{"compound": "low-cristobalite SiO2(101) carrying 4.9 single (Q³) SiOH groups per 100 Å²", "system": "reaction Zr-O-H* + LaCp3 → Zr-O-La(C5H5)2* + CpH (next cycle's ligand exchange; following O-H* + ZrCl4 → O-ZrCl3* + HCl and then O-ZrCl3* + H2O → O-ZrCl2(OH)* + HCl and then O-ZrCl2(OH)* + H2O → O-ZrCl(OH)2* + HCl and then O-ZrCl(OH)2* + H2O → O-Zr(OH)3* + HCl; the grafted Zr is bonded to one O and one OH of the surface), lateral cell size 1.63 nm²", "method": "transition-state theory on r2SCAN+rVV10", "remark": "this method missed its lab check on barriers; the products lie above the transition state", "base-10 logarithm of the forward reaction rate constant (s⁻¹) from the adsorbed complex at 100 °C": 5.5, "base-10 logarithm of the forward reaction rate constant (s⁻¹) from the adsorbed complex at 200 °C": 7.1, "base-10 logarithm of the forward reaction rate constant (s⁻¹) from the adsorbed complex at 300 °C": 8.1, "base-10 logarithm of the forward reaction rate constant (s⁻¹) from the adsorbed complex at 400 °C": 8.8}
{"compound": "Si0.5Ge0.5(100)-(2×1) surface, each dimer atom capped by one Cl", "system": "etch step (*Si)SiCl3 + Cl(g) → *Si• + SiCl4(g) (Cl• breaking the last Si-Si back bond; once the site has reacted with 2 Cl2), initial bonded neighbors of one Si at the site: Cl 2.05 Å, Cl 2.06 Å, Cl 2.06 Å, Si 2.46 Å, 1.22 nm² slab cell", "method": "transition-state theory on r2SCAN+rVV10", "remark": "this method missed its lab check on barriers; includes the strain of a crowded layer; one random arrangement of the alloy; semilocal DFT tends to lower or remove radicals' barriers", "log10 of the surface reaction rate constant in s⁻¹ at 25 °C, from the adsorbed state": 5.6, "log10 of the surface reaction rate constant in s⁻¹ at 250 °C, from the adsorbed state": 8.4, "log10 of the surface reaction rate constant in s⁻¹ at 600 °C, from the adsorbed state": 10.0}
{"compound": "β-Si3N4(0001) surface with 6.0 NH2/nm² and 6.0 NH/nm²", "system": "reaction N-H* + Si(OMe)4 → N-Si(OMe)3* + MeOH (first ligand exchange), lateral cell size 1.50 nm²", "method": "transition-state theory on rev-vdW-DF2//r2SCAN+rVV10", "remark": "r2SCAN+rVV10 missed its lab check on barriers; a higher saddle may lie on the way", "base-10 logarithm of the forward reaction rate constant (s⁻¹) from the adsorbed complex at 100 °C": 0.1, "base-10 logarithm of the forward reaction rate constant (s⁻¹) from the adsorbed complex at 200 °C": 2.7, "base-10 logarithm of the forward reaction rate constant (s⁻¹) from the adsorbed complex at 300 °C": 4.3, "base-10 logarithm of the forward reaction rate constant (s⁻¹) from the adsorbed complex at 400 °C": 5.5}
{"compound": "H/Ge(001)-(2×1), H-covered everywhere but the reaction site", "system": "reaction GeH2* → Ge* + H2(g) (elimination from an adsorbed fragment; the group's H leaves with one of its own H atoms) bridging the two atoms of one dimer (Ge and Ge), lateral cell area of 2.56 nm²", "method": "transition-state theory on RPBE//r2SCAN+rVV10", "remark": "not checked against measurements; the surface rearranged as it relaxed", "log10[k(300 °C)/s⁻¹]": 5.1, "log10[k(400 °C)/s⁻¹]": 6.3, "log10[k(500 °C)/s⁻¹]": 7.2}
{"compound": "hydroxylated monoclinic HfO2(-111), with 2.3 terminal OH and 2.3 bridging OH per nm²", "system": "reaction O-H* + AlMeCl2 → O-AlCl2* + CH4 (first ligand exchange), 1.31 nm² cell", "method": "transition-state theory on rev-vdW-DF2//r2SCAN+rVV10", "remark": "r2SCAN+rVV10 missed its lab check on barriers; a barrierless path may exist", "base-10 logarithm of the forward reaction rate constant (s⁻¹) from the adsorbed complex at 100 °C": 3.5, "base-10 logarithm of the forward reaction rate constant (s⁻¹) from the adsorbed complex at 200 °C": 5.4, "base-10 logarithm of the forward reaction rate constant (s⁻¹) from the adsorbed complex at 300 °C": 6.7, "base-10 logarithm of the forward reaction rate constant (s⁻¹) from the adsorbed complex at 400 °C": 7.6}
{"compound": "hydroxylated α-Al2O3 (0001) with a bridging OH density of 15.3 nm⁻²", "system": "reaction O-H* + Ta(OEt)5 → O-Ta(OEt)4* + EtOH (first ligand exchange), lateral cell size 1.37 nm²", "method": "transition-state theory on r2SCAN+rVV10", "remark": "this method missed its lab check on barriers; crowded by its periodic images; the products lie above the transition state", "base-10 logarithm of the forward reaction rate constant (s⁻¹) from the adsorbed complex at 100 °C": 6.4, "base-10 logarithm of the forward reaction rate constant (s⁻¹) from the adsorbed complex at 200 °C": 7.7, "base-10 logarithm of the forward reaction rate constant (s⁻¹) from the adsorbed complex at 300 °C": 8.6, "base-10 logarithm of the forward reaction rate constant (s⁻¹) from the adsorbed complex at 400 °C": 9.2}